DFT results

With r²SCAN+rVV10, we obtain for yttrium- and hydrogen-doped tetragonal HfO₂ (space group P42/nmc) with Y on 3.12% of the cation sites and H on 1.56% of the anion sites (0 GPa, Hf₃₁YO₆₃H quasirandom supercell, single configuration) an effective coordination number of H of 2.6 and an average bond length of H of 2.122 Å.